First-principles data

Task: estimate the PBEsol result for Ba2TiVS6 (P-3m1) (+2.25% biaxial strain in the (0001) plane, other dimensions held).
Answer: average in-plane stress (σxx + σyy)/2 (tensile > 0) 2.514 GPa

Task: estimate the PBE result for YCu4Al8 (I4/mmm) (+2% biaxial strain in the (100) plane, other dimensions held) (remark: doubtful).
Answer: average in-plane stress (σxx + σyy)/2 (tensile > 0) 4.617 GPa

Task: estimate the PBE result for GaAlSb2 (C2/m) (+2% biaxial strain in the (001) plane).
Answer: average in-plane stress (σxx + σyy)/2 (tensile > 0) 2.019 GPa

Q: What does PBEsol give for ordered In0.5Al1.5O3 (R3) (+2.4% biaxial strain in the (0001) plane)?
A: The average in-plane stress (σxx + σyy)/2 (tensile > 0) is 11.01 GPa.

Q: What does LDA give for Ag2SiTeO6 (R3) (+1.2% biaxial strain in the (0001) plane)?
A: The average in-plane stress (σxx + σyy)/2 (tensile > 0) is 3.440 GPa.

Q: What does rSCAN give for rhombohedral RbGeI3 (R3m) (+1.5% biaxial strain in the (10-10) plane)?
A: The average in-plane stress (σxx + σyy)/2 (tensile > 0) is 0.195 GPa.

Task: estimate the r²SCAN result for ordered Sn0.5Ge0.5O2 (Pnc2) (+3% biaxial strain in the (001) plane).
Answer: average in-plane stress (σxx + σyy)/2 (tensile > 0) 11.42 GPa

Q: What does PBEsol give for Ag3Cu5O4 (Cm) (+3% biaxial strain in the (001) plane, other dimensions held)?
A: The average in-plane stress (σxx + σyy)/2 (tensile > 0) is 5.448 GPa.

Q: What does PBEsol give for LuSi2NbO8 (I-4m2) (-3% biaxial strain in the (001) plane)?
A: The average in-plane stress (σxx + σyy)/2 (tensile > 0) is -13.66 GPa.

Q: What does PBE give for ordered GeS0.5Te0.5 (Pm) (-0.8% biaxial strain in the (100) plane)?
A: The average in-plane stress (σxx + σyy)/2 (tensile > 0) is -0.535 GPa.

Task: estimate the revPBE result for gallium antimonide (+1.6% biaxial strain in the (110) plane) (remark: doubtful).
Answer: average in-plane stress (σxx + σyy)/2 (tensile > 0) 1.448 GPa

Task: estimate the PBEsol result for InNbC2 (P63mc) (+2.4% biaxial strain in the (11-20) plane, other dimensions held).
Answer: average in-plane stress (σxx + σyy)/2 (tensile > 0) 6.837 GPa